Calculated properties

## zirconium aluminum nitride Zr2AlN (space group P63/mmc, hexagonal), O(N) center, 25% O
DFT (r2SCAN) results
near-Fermi-level density of states (DOS, window half-width ≈ 0.4 eV): 0.400 states/eV per atom

## ordered SnS1.5Te0.5 (space group P3m1, trigonal)
DFT (r2SCAN) results
near-Fermi-level density of states (DOS, window half-width ≈ 0.4 eV): 0.196 states/eV per atom